Crystal	Symmetry	Method	Electronic density of states near the Fermi level (within about 0.2 eV) [states/eV per atom]	Spin polarization near the Fermi level [%]	Highest spin magnetic moment among all atomic sites [μB]
anti-ThCr2Si2-type Er2BiO2	I4/mmm	DFT-r2SCAN	2.069	-94.56	2.786